DFT results

Task: estimate the ωB97M-V//ωB97X-D3(BJ) result for the gas-phase protolysis MoO2Br2 + CH3CH(CH3)OH → MoO2(CH3CH(CH3)O)Br + HBr (remark: this method missed its lab check on activation energies).
Answer: activation enthalpy ΔH‡ at 298 K for the singlet pathway from isolated reactants 22.6 kJ/mol

Task: estimate the r2SCAN on r2SCAN+rVV10 geometries result for an O atom (in C4H10AlO4; bonded to C and O) of the adsorbed product of the step O-AlMe(OiPr)* + O3 → O-AlMe(OCMe2-OOOH)* (earlier: AlMe2(OiPr) monomer binds at O-H and loses Me as CH4) on (101) face of alpha-cristobalite SiO2 carrying 4.9 hydroxyls per square nanometre as single silanols (coverage 0.61 per nm²) (remark: the product may have lower forms).
Answer: Bader charge on O in the ground state -0.57 e, final-state partial charge on O from Bader analysis, including the charge of the core hole -0.32 e and Bader electrons gained by the adsorbate upon core-hole creation (overestimates the charge transfer) 0.09

Q: What does HSE06 hybrid DFT give for ZrO2:Y (18.8 cat%) in the monoclinic P21/c phase with compensating V_O on 4.69% of sites (stress-free, one quasi-random Zr26Y6O61 cell) (remark: not checked against measurements)?
A: The pseudocubic short-axis length is 5.215 Å, the intermediate pseudo-cubic cell parameter is 5.225 Å and the longest pseudocubic lattice parameter is 5.354 Å.

Q: What does optB88-vdW//r2SCAN+rVV10 give for tricarbonyl(trimethylenemethane)ruthenium adsorbed on a full inhibitor layer of acetic acid (bound by AcOH + OH* → C2H3O2* + H2O; 4.1 per nm²), less one molecule per cell, on non-crystalline TiO2 with 4.1 surface OH groups per square nanometer (1.46 nm² cell) (remark: not checked against measurements; one patch of a glass that a learned potential made)?
A: The energy change on adsorption of the intact molecule (negative if bound) is -0.98 eV.

Q: What does transition-state theory on rev-vdW-DF2//r2SCAN+rVV10 give for the reaction MoCl5 → MoCl4* + Cl* at a full inhibitor layer of pinacolborane (bound by HBpin → BC6H12O2* + ½ H2; 2.6 per nm²) on clean molybdenum (110) surface (1.54 nm² cell, gas at 10 Pa) (remark: not checked against measurements; a product has no bond to the surface, and might desorb; an unconfirmed saddle; each molecule is taken to wait as the bound ion; with estimated vibrations)?
A: The lg(k_rev/s⁻¹), T = 400 °C is 0.3.

Task: estimate the r2SCAN+rVV10 result for a surface O atom (bonded to 2 Ga, and to B of the adsorbate; 0.3 Å below the adsorbate-free surface's top heavy atom) beside intact adsorbed BF3 on bare a-InGaZnO4 surface (coverage 0.86 per nm²) (remark: one small patch, and a learned potential made the glass).
Answer: length of the shortest oxygen–gallium bond 1.90 Å, maximum O–Ga bond length 1.91 Å and d(O–B_ads) 1.49 Å

Task: estimate the transition-state theory with Eckart tunneling on PW6B95-D3(BJ)//ωB97X-D3(BJ) result for the gas-phase reaction CH3C(O)OH + SiCl(OSiH3)3 → HCl + Si(OSiH3)3(OC(O)(CH3)) (second reactant: a molecular model of a chloride; surface modeled: silica) (remark: not checked against measurements).
Answer: base-10 logarithm of the limiting high-pressure rate constant k∞ in cm³ molecule⁻¹ s⁻¹ at 100 °C -26.4, base-10 logarithm of the limiting high-pressure rate constant k∞ in cm³ molecule⁻¹ s⁻¹ at 200 °C -24.3, base-10 logarithm of the limiting high-pressure rate constant k∞ in cm³ molecule⁻¹ s⁻¹ at 300 °C -22.9 and base-10 logarithm of the limiting high-pressure rate constant k∞ in cm³ molecule⁻¹ s⁻¹ at 400 °C -21.9

Task: estimate the r2SCAN with spin–orbit coupling + a Boltzmann size-effect model result for B2 AlRh (averaged over orientations, single crystal with fully diffuse surfaces) (remark: not checked against measurements; its bulk resistivity comes from a calculation that missed its lab check).
Answer: 295 K resistivity of a square nanowire, 5 nm × 5 nm cross-section 39.3 μΩ-cm, 295 K resistivity of a square nanowire, 10 nm × 10 nm cross-section 22.6 μΩ-cm, 295 K resistivity of a square nanowire, 20 nm × 20 nm cross-section 13.9 μΩ-cm and 295 K resistivity of a square nanowire, 50 nm × 50 nm cross-section 8.26 μΩ-cm

Task: estimate the optB88-vdW//rev-vdW-DF2 result for SiHF3 on the Ni/Si-terminated (111) surface of NiSi (remark: the same calculation in rev-vdW-DF2 missed its lab check on binding energies).
Answer: ΔG_ads (harmonic approximation, 200 °C, 10 Pa) 0.78 eV, ΔG_ads (harmonic approximation, 300 °C, 10 Pa) 1.00 eV and ΔG_ads (harmonic approximation, 400 °C, 10 Pa) 1.21 eV

Task: estimate the r2SCAN-D4//ωB97X-D3(BJ) result for the reaction PbOCl(g) + e⁻ → PbCl(g) + O⁻(g) (remark: not checked against measurements).
Answer: thermodynamic threshold energy at 0 K 1.36 eV

Q: What does r2SCAN+rVV10 give for a t-HfO2 (112) slab in vacuum (P42/nmc, 8 cation layers) (indexed on a 3.6 × 3.6 × 5.2 Å cell, with 1 HCl taken up on each face per 36 Å² cell) (remark: not checked against measurements; it may have no barrier to the lower form; only metastable)?
A: The percentage change from bulk in the separation of cation layers 1 and 2 (labelled from the surface inwards, mean of upper and lower faces) is -7.5 %, the percentage change from bulk in the separation of cation layers 2 and 3 (labelled from the surface inwards, mean of upper and lower faces) is 3.0 %, the percentage change from bulk in the separation of cation layers 3 and 4 (labelled from the surface inwards, mean of upper and lower faces) is 0.6 % and the percentage change from bulk in the separation of cation layers 4 and 5 (labelled from the surface inwards, mean of upper and lower faces) is -0.7 %.

Task: estimate the RPBE//r2SCAN+rVV10 result for the etch step *RuF + *F → RuF2(g) (the Ru is an adatom, and takes F from the terrace) on Ru(0001) with its terrace covered by 4.0 F per nm² (1.01 nm² cell) (remark: not checked against measurements).
Answer: E_rxn to the adsorbed product state 0.33 eV and ΔEr to the lowest-energy adsorbed product found 0.35 eV

Task: estimate the PBEsol ΔSCF on HSE06 geometries result for a Hf atom (bonded to 5 O at 1.97 to 2.17 Å; 2.3 Å from the defect's centre; 1.2 Å into the monoclinic HfO2 from the interface) at an O vacancy (charge +2; 0.5 Å into the monoclinic HfO2 from the interface) in a stack of m-HfO2(001)/a-SiO2 heterostructure (remark: atoms' shifts narrowly missed their lab check; one small model of the interface; atoms move off their sites; the frozen core made Hf's shifts 21% too large in test molecules).
Answer: Hf 4f chemical shift relative to the same atom in the absence of the defect 0.70 eV, ΔEB^initial(Hf 4f) vs. the same atom without the defect 0.72 eV and core-hole screening contribution to the Hf 4f shift with respect to the same atom in the absence of the defect -0.02 eV

Q: What does HSE06 hybrid DFT give for a P dopant on a B site (PB) in zinc blende BAs (with the pure elements as reservoirs) (remark: not checked against measurements)?
A: The defect formation energy at mid-gap is 3.29 eV, the lowest-formation-energy charge state at midgap is 2 e, the formation energy at the VBM for charge state +2 is 1.47 eV, the formation energy at the VBM for charge state +1 is 2.41 eV and the formation energy at the VBM for charge state 0 is 3.75 eV.

Task: estimate the CCSD(T)//ωB97X-D3(BJ) result for the gas-phase dissociative electron attachment e⁻ + BH2(CO) → BH2⁻ + CO (remark: not checked against measurements; a ground state's spin is unsure).
Answer: thermodynamic threshold energy at 0 K 1.83 eV

Q: What does PBEsol on HSE06 geometries give for a complex of a C dopant on an Al site and the H interstitial (C_Al–H_i) in α-Al2O3 (space group R-3c) (charge +1, spin 1/2, about C1 symmetry, nucleus: Al with 6 O at 1.76 to 2.17 Å, 3.14 Å from the atom with the most spin) (remark: this charge is never the stable one)?
A: The quadrupole coupling constant CQ(²⁷Al) is 7.70 MHz and the N↑ − N↓ in the atom's Voronoi cell is 0.009 electrons.

Q: What does HISS give for amorphous gallium zinc oxide (1:5 Ga:Zn) with one O replaced by N (at an O site originally bonded to Ga at 1.82 Å, Zn at 1.94 Å, Zn at 2.07 Å, Zn at 2.11 Å, Fermi level at the conduction band minimum, against ½N2 and ½O2) (remark: a learned potential made the glass; not checked against measurements, and a related check on crystals missed; one site in one model; includes a lasting rearrangement of the glass)?
A: The E_f (q = +1) is 6.21 eV and the E_f (q = -1) is 3.40 eV.

Task: estimate the ωB97M-V//ωB97X-D3(BJ) result for removal of one neutral hydrogen atom from CHCl2I⁺ in vacuum to leave CCl2I⁺ (remark: not checked against measurements).
Answer: dissociation energy (T = 0 K) 1.96 eV

Q: What does transition-state theory on r2SCAN+rVV10 (no better than guessing on published processes) give for the initial uptake of tricarbonyl(trimethylenemethane)ruthenium after the inhibitor acetylacetone (enol) (100 Pa; a layer with a one-molecule gap in each cell wherever it stays) on amorphous Si3N4 with 4.3 NH2 and 4.3 NH per nm² versus amorphous SiO2 with 4.1 OH per nm² (precursor at 10 Pa) (remark: this method missed its lab check on sticking probabilities; first steps on ideal surfaces, not a film's selectivity; one patch of a glass that a learned potential made; the limits are for a further step that takes 1 s or no time; the reference surface relaxed to a lower form; the slab has a lower form; this approach missed its lab check on selectivity)?
A: The lower limit of log10 of the uptake rate on Si3N4 over that on SiO2 at 150 °C is -6.2, the lower limit of log10 of the uptake rate on Si3N4 over that on SiO2 at 250 °C is -6.6, the lower limit of log10 of the uptake rate on Si3N4 over that on SiO2 at 350 °C is -5.3, the log10(r_Si3N4/r_SiO2) upper bound (150 °C) is -2.2, the log10(r_Si3N4/r_SiO2) upper bound (250 °C) is 0.0 and the log10(r_Si3N4/r_SiO2) upper bound (350 °C) is 2.2.

Task: estimate the r2SCAN+rVV10 result for a short-circuited ZrN(111)/Al0.75Sc0.25N(0001)/ZrN(111) capacitor with a wurtzite film and N-terminated electrodes (8 cation planes thick, ordered alloy with zigzag chains of the rarer cation, rock-salt ZrN strained to fit the film, single domain, planes counted from the interface that the polarization points away from) (remark: not checked against measurements; an electrode reconstructed; an interface reacted).
Answer: g(EF) for cation layer 1 0.00091 per eV per cation, g(EF) for cation layer 2 4e-05 per eV per cation, g(EF) for cation layer 3 1.3e-05 per eV per cation, g(EF) for cation layer 4 3e-06 per eV per cation, g(EF) for cation layer 5 5.7e-06 per eV per cation and g(EF) for cation layer 6 7.3e-05 per eV per cation

Task: estimate the rev-vdW-DF2 result for CH3CH(CH3)OH adsorbed on the TiSi2 (131) facet terminated by silicon and titanium (C54 structure, a axis shortest, c axis longest).
Answer: ΔZPVE on adsorption 0.03 eV, net atoms-in-molecules (AIM) charge of the adsorbate 0.00 e, ΔWF on adsorption, 1.11 nm² per adsorbate -0.93 eV and largest harmonic frequency of the adsorbed species 3565 cm⁻¹

Task: estimate the HSE06 hybrid DFT result for the Cu interstitial (Cu_i) in rhombohedral NbLiO3 (space group R3c) (remark: the guest may have taken a host atom's site).
Answer: Cu–O nearest-neighbour bond length for charge +4 1.97 Å, Cu–O nearest-neighbour bond length for charge +3 1.99 Å, Cu–O nearest-neighbour bond length for charge +2 1.98 Å, Cu–O nearest-neighbour bond length for charge +1 1.99 Å and Cu–O nearest-neighbour bond length for charge 0 2.00 Å

Q: What does harmonic transition-state theory on rev-vdW-DF2 give for the elementary step AlClF2* → AlF2* + Cl* at the Al/Co-terminated (110) surface of CoAl (remark: this method missed its lab check on barriers)?
A: The log10 k_fwd (s⁻¹) at 200 °C is 11.9, the log10 k_fwd (s⁻¹) at 300 °C is 12.1, the log10 k_fwd (s⁻¹) at 400 °C is 12.2, the common logarithm of the rate constant of the back reaction in s⁻¹ per site, at 300 °C and unit coverages is 9.8 and the log10 of the reaction probability per gas-surface collision at 300 °C is 0.0.

Q: What does PBEsol on r2SCAN geometries give for a Ge dopant on an Al site (GeAl) in cubic ScAl3 (space group Pm-3m) (rich limits set by the pure elements or spontaneous vacancies, ignoring other compounds) (remark: not checked against measurements)?
A: The solution energy of Ge under Al-rich conditions, relative to bulk Ge is 0.12 eV and the solution energy of Ge under Sc-rich conditions, relative to bulk Ge is -0.51 eV.

Q: What does HSE06-D3(BJ)//r2SCAN+rVV10 give for the reaction BCl3(g) → BCl2* + Cl* (dissociative adsorption) at the two atoms of one dimer (bare Si and bare Si) on Si(001)-(2×1):H surface, apart from the reacting sites (2.36 nm² cell) (remark: not checked against measurements)?
A: The reaction energy from separated reactants to product is -2.59 eV.

Task: estimate the r2SCAN-D4/SMD//B3LYP-D4 with 12 explicit outer waters result for the deprotonation of aqueous [Cr(NH3)3(H2O)3]³⁺ to give [Cr(NH3)3(OH)(H2O)2]²⁺ and H⁺ (remark: the same calculation in ωB97M-V/SMD missed its lab check; the method's mean absolute error on like measurements is 2.6 log units).
Answer: acid ionization constant (pK_a) at 25 °C 0.1

Q: What does r2SCAN meta-GGA give for an extra Pb atom in fluorosilicate glass (SiOF) with 7% F (charge +1, mean over cells' lowest sites) (remark: the glass is a bond-switching model)?
A: The Bader charge on the Pb atom is 0.90 e and the total magnetization is 1 μ_B.

Q: What does PBEsol + Kubo-Greenwood give for the amorphous phase of Ta45Al30C25 (melt-quenched, atoms at rest) (remark: the same calculation in r2SCAN missed its lab check on glasses; some light atoms bonded to each other; a learned potential made the glass)?
A: The residual resistivity ρ0 is 200 μΩ-cm.

Task: estimate the DFT-LDA result for wurtzite AlN with Zn on 4.17% of the cation sites and Zr on 4.17% of the cation sites (stress-free, one quasi-random Al44Zn2Zr2N48 cell).
Answer: piezoelectrically stiffened longitudinal sound velocity along the c axis 10.17 km s⁻¹

Task: estimate the transition-state theory on r2SCAN+rVV10 result for the reaction Zr(NMe2)4 → C8H23N4Zr* + H* (by C-H scission; Zr(NMe2)4 = tetrakis(dimethylamido)zirconium) at a full inhibitor layer of acetylacetone (enol) (bound by Hacac → C5H7O2* + ½ H2; 2.7 per nm²), less one molecule per cell, on clean tungsten (110) surface (1.48 nm² cell, gas at 10 Pa) (remark: not checked against measurements; with estimated vibrations).
Answer: Arrhenius activation energy Ea with the adsorbed state as initial state, T = 250 °C 0.28 eV, log10(A / s⁻¹) for the reaction from the adsorbed state at 250 °C 13.1, log10 of the first-order rate constant for reaction of the adsorbed species, in s⁻¹, at 250 °C 10.4, lg(k_rev/s⁻¹), T = 250 °C 2.1 and log10 of the reactive uptake coefficient at 250 °C -4.1

Q: What does optB88-vdW//rev-vdW-DF2 give for Si2 adsorption on Ru/Si-terminated CsCl-type RuSi(110) (remark: the same calculation in rev-vdW-DF2 missed its lab check)?
A: The formation energy with SiH4(g) and H2(g) as reference states is -0.19 eV.

Task: estimate the r2SCAN-D4//ωB97X-D3(BJ) result for the gas-phase ion-pair formation e⁻ + AcOnBu → nBu⁺ (rearranged) + OAc⁻ + e⁻ (parent molecule: butyl acetate) (remark: not checked against measurements).
Answer: thermodynamic threshold energy at 0 K 7.50 eV